DFT results

Compound, Case, Theory, Remark, C_Q (e²qQ/h) of ⁷¹Ga [MHz]
amorphous In-Ga-Zn-O (In:Ga:Zn = 2:3:1), "Ga atom (bonded to 5 O; 3.79 Å from the defect) at an O vacancy (charge +2; the missing O was bonded to 1 In, 1 Ga and 1 Zn; nearest metals In at 2.8 Å, Zn at 2.9 Å, Ga at 3.1 Å, In at 3.3 Å and Ga at 3.5 Å)", HSE06 on r²SCAN geometries, such values missed their lab check; a learned potential made the glass; includes a lasting rearrangement of the glass, 5.6